Simulation summary

r2SCAN+rVV10 run on ThGeF₈ (Cm, monoclinic) finished: bulk modulus = 33 GPa
DFT (PBE) run on Mo₅B₃ (I4/mcm, tetragonal) finished: bulk modulus = 296 GPa